Computed values

* iridium (Ir) (Fm-3m, cubic), unsupported 2.31-nm-thick nanosheet with (100) faces, made, 12 monolayers, 300 K, transport along [001]: PBEsol + non-self-consistent spin-orbit coupling on rescaled r2SCAN geometries (remark: not checked against measurements) ballistic conductance per unit width at E − E_F = -0.2 eV 44.8 G₀/nm, ballistic conductance per unit width at E − E_F = -0.1 eV 44.7 G₀/nm, ballistic conductance per unit width at E − E_F = +0.1 eV 46.5 G₀/nm, ballistic conductance per unit width at E − E_F = +0.2 eV 46.6 G₀/nm